Computed values

formula & system & functional & remark & number of vacant Se sites left & number of vacant W sites left \\
\hline
WSe2 & recoiling W atom, 2H polytype, bonded to 6 Se, 150-atom cell at 0 K, at r2SCAN+rVV10's lattice, kicked along [-0.32 1 -0.68 -0.47], 16° from pointing at a bonded neighbour, on a line that passes 0.7 Å from the Se atom 2.4 Å ahead, one trajectory after a recoil of 39.1 eV & r2SCAN molecular dynamics & an atom ends near the limit at which its site counts as vacant & 1 & 0.00 \\